tetragonal In5RhU in P4/mmm, no. 123 / DFT-r2SCAN / magnetic moment 0.00 Bohr magnetons per atom
monoclinic MgNa4Ge2S6 in C2, no. 5 / DFT-r2SCAN / average net Bader charge per Na atom 0.87 e / average net Bader charge per Mg atom 1.71 e / average net Bader charge per Ge atom 1.08 e / average net Bader charge per S atom -1.22 e